Simulation summary

Q: What does LDA give for the Ti6AuGa5 (0 0 1) surface (Immm) (17.7 Å slab) (remark: doubtful: it includes the strain energy of another functional's geometry)?
A: The surface energy is 1.92 J/m².

Q: What does HSE give for Li substituting for Pd (site 1 of 3) in La4Pd3Ag (Pmm2) (1 in 12)?
A: The density of states within about 0.4 eV of the Fermi level is 0.685 states/eV per atom.

Q: What does r²SCAN give for SrVO3 (R-3m) (remark: doubtful: the cells may be in different spin or electronic states, so their differences needn't come from the stated change)?
A: The lattice constant a is 5.413 Å, the lattice constant c is 6.632 Å, the density is 5.522 g/cm³ and the mean distance to the nearest neighbour is 2.073 Å.

Q: What does HSEsol+SOC give for the (11-20) surface of CsPtF6 (R-3m) (8.0 Å film) (remark: doubtful: it includes the strain energy of another functional's geometry)?
A: The surface energy is 0.07 J/m².